r2SCAN gives monoclinic tantalum ditelluride [C2/m] a bandwidth of hyperbolic dispersion of 0.00 eV, a C* of 2, a lightness L* of 69, an a* value of 1, a CIE b* of 2 and a smallest eigenvalue of the plasma frequency tensor of 1.46 eV.
r2SCAN gives a Ga4Mn(321) slab [Im-3m] a surface energy γ of 1.1 J/m².